W3MoO12 in R-3 / PBE / lattice constant a: 10.83 Å / lattice constant c: 6.634 Å / density: 6.202 g/cm³ / mean distance to the nearest neighbour: 1.913 Å / shortest distance from O to its first shell of neighbours: 1.911 Å / longest distance from O to its first shell of neighbours: 1.920 Å
InAlSb2 in P-4m2 / PBE / volume: 32.9 Å³ per atom
NiCuIn in P3m1 / RPBE / density of states within about 0.4 eV of the Fermi level: 0.501 states/eV per atom
GeGaInTe4 in I-4m2 / LDA / formation energy: -0.07 eV per atom
CrNbCN in R3m / PBEsol / density: 7.302 g/cm³ / mean distance to the nearest neighbour: 2.082 Å / lattice constant a: 3.058 Å / lattice constant c: 14.40 Å / mean distance from the Cr site to its 6 nearest neighbours: 2.098 Å
TlCoAlF6 in P321 / PBE+U / largest spin moment on one atom: 2.820 μB
Ti2TaCo6Al3 in Pmm2, +1% isotropic strain within the (001) plane / r²SCAN (remark: doubtful) / calculated band gap: 0.00 eV
Y4MgZnS8 in F-43m, uniaxial strain ∥ [111]: +0.75% / LDA / calculated band gap: 0.96 eV